DFT results

crystal  space group  case  theory  remark  result
Pb2SnSTeSe  Cmcm  -  r²SCAN  -  computed minimum direct energy gap 0.394 eV
NbPt  Pm-3m  -  WC  -  optical reflectance for 589 nm light 68.27 %; 589 nm refractive index 1.186; extinction coefficient k at 589 nm 3.189; 193 nm refractive index 1.484; extinction coefficient k at 193 nm 2.424
Sc2Ga3  Immm  -  PET-MAD-S 1.6 (machine-learned potential)  -  isotropic shear modulus μ (Hill approximation) 41.05 GPa; VRH-averaged elastic modulus E 105.9 GPa; Poisson's ratio ν_H in the Hill approximation 0.290; longitudinal sound speed in the polycrystalline material 5.104 km s⁻¹; transverse sound velocity v_t of the polycrystalline aggregate 2.776 km s⁻¹; Debye temperature derived from elastic moduli 347.7 K
LaAuZn  Pnma  -  AM05  doubtful: it includes the strain energy of another functional's geometry  formation energy -0.61 eV/atom
MnReB8  P2/m  -  r²SCAN  -  K_0 288 GPa
Co2NiIn2  R3m  -  HSE  -  average volume per atom 15.5 Å3/atom
Li8Cu  I4/mmm  +2% biaxial strain in the (100) plane, other dimensions held  PET-OMat-S (machine-learned potential)  -  strain energy per atom 1.789 meV/atom; mean in-plane stress (negative in compression) 0.786 GPa
Ba2NiAl  R3m  on the lattice of Ba2PtAl  r²SCAN  -  electronic DOS in a window of about ±0.2 eV centered on the Fermi energy 1.117 states/eV per atom; mean carrier speed at the Fermi energy 2.644 10⁵ m/s
MoRu2Zn  Fm-3m  -  vdW-DF3-opt1  -  wavenumber of the lowest-lying optical phonon at the Brillouin zone centre (negative if imaginary) 143.1 cm-1
C10H12P2O4  P-1  at 0.5 GPa  rVV10  -  average volume per atom 10.1 Å3/atom
MoTiCSi  R3m  at 1.5 GPa  DFT-LDA  -  electronic DOS in a window of about ±0.2 eV centered on the Fermi energy 0.774 states/eV per atom; mean carrier speed at the Fermi energy 3.407 10⁵ m/s
Ga3AlN3P  Pm  -  PET-MAD-S 1.6 (machine-learned potential)  -  K_0 154 GPa